Calculated properties

According to r2SCAN, intermetallic LuTa4Re3Os2 (space group P4/mmm) has a ΔH_f of -0.47 eV/atom.
At the r2SCAN level, ordered ZrNbSi2SbSe0.5S0.5 (space group P4mm) shows a ΔH_f of -0.85 eV/atom.
As measured, Al2O3 (corundum, R-3c) has a formation enthalpy of -3.4735 eV/atom (single crystal, 298.15 K, combustion calorimetry). According to BEEF-vdW, bixbyite Al2O3 (space group Ia-3) has a ΔH_f of -2.99 eV/atom.
At the HSE06 level, 4H-GaN shows a ΔH_f of -0.56 eV/atom.
At the r2SCAN+rVV10 level, gadolinium aluminum garnet (Al5Gd3O12) shows a ΔH_f of -3.58 eV/atom.
At the r2SCAN level, K2Hg3C22 (potassium mercury carbide) (space group Cmmm) shows a ΔH_f of -0.02 eV/atom.
According to HSE06, ordered K0.5Na0.5GaO2 (space group P222_1) has a ΔH_f of -1.89 eV/atom.
According to r2SCAN+rVV10, BeSnP2 (beryllium tin phosphide) (space group P-3m1) has a ΔH_f of -0.03 eV/atom.
According to HSEsol, GdFe15InSi15O48 (space group P1) has a ΔH_f of -2.44 eV/atom.
According to r2SCAN+rVV10, UMgO2Cl4 (space group C2/m) has a ΔH_f of -2.49 eV/atom.
According to r2SCAN, ZrMnGe (zirconium manganese germanide) (space group I4/mmm) has a ΔH_f of -0.67 eV/atom.
According to r2SCAN, Zr13Hg6N8 (zirconium mercury nitride) (space group R-3m) has a ΔH_f of -1.25 eV/atom.
At the r2SCAN+rVV10 level, Rb3Sr2TaO6 (space group C2/m) shows a ΔH_f of -2.64 eV/atom.
According to r2SCAN, Ta11Sc3TlC7S14 (space group R3) has a ΔH_f of -1.10 eV/atom.
At the r2SCAN level, TlBaI3 (thallium barium iodide) (space group Cmcm) shows a ΔH_f of -1.52 eV/atom.
Experimentally, TiO2 (phase not stated) has a formation enthalpy of -944 kJ/mol (298 K). According to r2SCAN+rVV10, TiO2 (titanium oxide) (space group Pmmn) has a ΔH_f of -3.31 eV/atom.